Computed values

At the rSCAN level, KCdCl₂Br (No. 123) shows an E_f of -1.60 eV atom⁻¹. According to HSE06, TiTa2WN4 (P3m1) has a calculated band-gap energy of 0.00 eV. At the HSE06 level, V6ZnAu (Pm-3) (remark: doubtful) shows a cell volume per atom of 13.8 A^3/atom. At the HISS level, PtCd₃ (No. 47) (lattice fixed to that of PtAu₃) shows a calculated band-gap energy of 0.00 eV. According to r2SCAN, Cs₂Na₃LiF₆ (No. 5) has a lattice parameter a of 5.948 angstrom, a unit-cell parameter b of 11.08 angstrom, a unit cell dimension c of 5.950 angstrom, a calculated density of 3.876 g/cc, a ⟨dNN⟩ of 2.244 angstrom and an angle between the a and c axes of the conventional cell of 95.21 °. According to PBEsol, TaNbCo4Al6 (I4/mmm) has a cell volume per atom of 12.9 A^3/atom. According to HSE06, CeCoSi3 (Fmm2) has an electronic density of states near the Fermi level (within about 0.4 eV) of 0.432 states/eV per atom. According to PBEsol, CsZnTlF₄ (No. 107) (uniaxial [001] strain of +3%) has a calculated band-gap energy of 3.94 eV. According to CHGNet 0.3.0+D3(BJ) (machine-learned potential), NaIn3P2Te2 (P-4m2) (-1% biaxial strain in the (001) plane) has a cell volume per atom of 31.0 A^3/atom. According to r2SCAN, Na2AuH5 (I4mm) has a directionally averaged hole effective mass (harmonic mean) of 0.636 m_e. According to PET-MAD-S 1.6 (machine-learned potential), Zn₄Se₂STe (No. 8) has a transverse elastic wave velocity in the polycrystal of 2.340 km s⁻¹ and a Debye temperature from elastic constants of 272.1 K. At the PET-OMat-S (machine-learned potential) level, Al₂NP (No. 26) shows a Debye temperature from elastic constants of 649.5 K. According to optB86b-vdW, MgZn₅S₄Se₂ (No. 156) has a calculated band-gap energy of 1.58 eV. According to PET-MAD-S 1.6 (machine-learned potential), La₂ScInN₄ (No. 123) has a bulk modulus B of 141 GPa. At the PET-OMAD-S (machine-learned potential) level, SrPd₂Sb (No. 166) (remark: without LO-TO splitting) shows a highest Γ-point phonon frequency of 190 1/cm. At the PBEsol level, Zr₂ScPt₃Pd₃In₃ (No. 44) shows an electronic density of states near the Fermi level (within about 0.4 eV) of 0.547 states/eV per atom and a highest phonon frequency at q = 0 for the cell used in the calculation of 218.1 1/cm. According to PET-OMAD-S+D3(BJ) (machine-learned potential), Zn₂Mg₃Te₅ (No. 119) has a lowest optical phonon frequency at Γ (imaginary shown as negative) of 30.44 1/cm. At the HSE06 level, Cs₂SnCl₅Br (No. 107) shows a calculated minimum vertical band gap of 3.561 eV. According to GLLB-SC, SrSnSe₂ (No. 166) has a directionally averaged hole effective mass (harmonic mean) of 0.405 m_e. According to r2SCAN, MgCdSSe (No. 25) (remark: without LO-TO splitting) has a highest Γ-point phonon frequency of 334 1/cm. According to rVV10, Sb₂Se₂BrCl (No. 8) has an E_f of -0.59 eV atom⁻¹. At the PBEsol level, La₂CuSi (No. 38) (remark: without LO-TO splitting) shows a highest Γ-point phonon frequency of 295 1/cm. At the PET-MAD-S 1.6 (machine-learned potential) level, MgGaTlSe₂Te₂ (No. 5) (+1.5% [001]/[010] shear strain) shows a lowest optical phonon frequency at Γ (imaginary shown as negative) of 54.82 1/cm. According to BEEF-vdW, Pt₂InSn (No. 123) (lattice fixed to that of Rh₂InSn) has an electronic density of states near the Fermi level (within about 0.2 eV) of 0.328 states/eV per atom and a Fermi velocity averaged over the Fermi surface of 8.534 10⁵ m/s.